| Formula | System | Method | Remark | Mean effective coordination number of Si | Mean bond length of Si [Å] | Mean Bader charge of Si [e] | Mean change in the bond vectors far from the dopants [Å] |
|---|---|---|---|---|---|---|---|
| T-phase (P42/nmc) ZrO<sub>2</sub> (101) film with 6 layers of metal ions and vacuum on both sides | indexed on a 3.6 × 3.6 × 5.2 Å cell, 1×2 supercell, clean, 1 Si substituting for Zr per 91 Å² cell in the second cation layer | r²SCAN+rVV10 | not checked against measurements | 4.0 | 1.676 | 3.20 | 0.04 |